{"formula": "ReCr3", "sg": "Pm-3n, No. 223", "xc": "PBE", "atomic volume [Å³/atom]": 13}